Computed values

r2SCAN gives Mn2FeRh (I-4m2) an optical absorption per unit volume of a small spherical particle in water between 400 and 700 nm of 11 μm²/μm³ and an optical absorption per unit volume of a small spherical particle in water between 700 and 1350 nm of 3.2 μm²/μm³.
r2SCAN gives TiPd2Au2 (C2/m) an optical absorption per unit volume of a small spherical particle in water between 400 and 700 nm of 8.4 μm²/μm³ and an optical absorption per unit volume of a small spherical particle in water between 700 and 1350 nm of 3.5 μm²/μm³.
r2SCAN predicts that Y8Si3PS4 (R-3m) has an optical absorption per unit volume of a small spherical particle in water between 400 and 700 nm of 17 μm²/μm³ and an optical absorption per unit volume of a small spherical particle in water between 700 and 1350 nm of 6.9 μm²/μm³.
r2SCAN predicts that Au2GeTe (R-3m) has an optical absorption per unit volume of a small spherical particle in water between 400 and 700 nm of 12 μm²/μm³ and an optical absorption per unit volume of a small spherical particle in water between 700 and 1350 nm of 2.3 μm²/μm³.
r2SCAN+rVV10 gives La6SbP3S2 (C2/m) an optical absorption per unit volume of a small spherical particle in water between 400 and 700 nm of 10 μm²/μm³ and an optical absorption per unit volume of a small spherical particle in water between 700 and 1350 nm of 14 μm²/μm³.
r2SCAN gives intermetallic Hf3IrPd2Al3 (P-62m) an optical absorption per unit volume of a small spherical particle in water between 400 and 700 nm of 16 μm²/μm³ and an optical absorption per unit volume of a small spherical particle in water between 700 and 1350 nm of 5.1 μm²/μm³.
r2SCAN gives AuSnF (gold tin fluoride) (C2) an optical absorption per unit volume of a small spherical particle in water between 400 and 700 nm of 21 μm²/μm³ and an optical absorption per unit volume of a small spherical particle in water between 700 and 1350 nm of 6.4 μm²/μm³.
r2SCAN+rVV10 predicts that Zr2SiAsTe2 (P-4m2) has an optical absorption per unit volume of a small spherical particle in water between 400 and 700 nm of 9.1 μm²/μm³ and an optical absorption per unit volume of a small spherical particle in water between 700 and 1350 nm of 6.6 μm²/μm³.